DFT results

Within RPBE//rev-vdW-DF2, Mo–CH₃C(CH₂)(CH₃)N bond cleavage in adsorbed Mo(CH₃C(CH₂)(CH₃)N) on Mo(321), with both fragments staying adsorbed (remark: an earlier saddle may be higher) is found to have an Ea from the adsorbed reactant of 0.30 eV.
Within r2SCAN+rVV10//rev-vdW-DF2, the loss of one H atom from adsorbed RuH₂(PF₃)₃ to the Ru(0001) surface, leaving RuH(PF₃)₃* and H* (remark: the same calculation in rev-vdW-DF2 missed its lab check) is found to have an Ea from the adsorbed reactant of 0.14 eV.